Calculated properties

crystal & space group & method & Re(ε) at 633 nm & imaginary part of the dielectric constant at a wavelength of 633 nm \\
\hline
Y$_2$AsO & Pmmn, no. 59 & r2SCAN & 6.4 & 3.9 \\
LaHf$_2$CuP$_4$ (lanthanum hafnium copper phosphide) & Cmcm, no. 63 & r2SCAN & 17 & 20 \\
cubic AuNi3N & Pm-3m & r2SCAN & 1.6 & 9.4 \\
Y$_2$HfN$_3$ (yttrium hafnium nitride) & I4/mmm, no. 139 & r2SCAN & -0.55 & 0.70 \\
intermetallic Ca$_2$Au$_3$Zn$_6$ & P$\bar{6}$2m, no. 189 & r2SCAN & -18 & 15 \\
Ti$_4$GeSi$_3$ & P2$_1$/m, no. 11 & r2SCAN & 1.0 & 19 \\
intermetallic MgIn$_{12}$Bi$_6$ & R$\bar{3}$m, no. 166 & r²SCAN+rVV10 & -25 & 23 \\
intermetallic ScZr$_2$Ru$_4$Ga & R$\bar{3}$m, no. 166 & r2SCAN & 10 & 14 \\
LaMg4Cu2 & Cmmm & r2SCAN & -14 & 15 \\
WMo$_2$MnB$_4$ (tungsten molybdenum manganese boride) & Amm2, no. 38 & r2SCAN & -0.12 & 27 \\
intermetallic TaPt$_{14}$Cu & P4/mmm, no. 123 & r2SCAN & -17 & 34 \\
Y$_6$SbS$_4$ & Cmcm, no. 63 & r2SCAN & -3.6 & 8.1 \\